DFT results

compound & symmetry & method & shear sound speed (polycrystalline) [km/s] & Debye temperature from elastic constants [K] \\
\hline
LaYSc₂Zn₂In₂ & P-4m2 & GGA-PBEsol & 2.150 & 251.3 \\